[BEEF-vdW] alpha-VIr: energy of formation = -0.52 eV per atom